Calculated properties

PBE run on ZnSiN2 (P3m1), neutral Zn vacancy, 36-atom cell (remark: doubtful) finished: net spin magnetic moment per cell = 0.221 μB, maximum spin magnetic moment on a single atom = 0.053 μB
PBEsol run on orthorhombic sodium cuprate(III) (Cmcm, #63), Na(i)^0 center, supercell of 32 atoms (remark: doubtful) finished: net spin magnetic moment per cell = 0.109 μB, maximum spin magnetic moment on a single atom = 0.014 μB
HSE06 run on hexagonal boron phosphide (P6_3/mmc, #194), two-dimensional (2D) nanosheet, 4-layer slab finished: VBM depth below vacuum = 5.45 eV
PBEsol run on diamond cubic Si (Fd-3m), (111) surface, 15.8 Å film, hydrogen-capped finished: electron affinity χ = 3.90 eV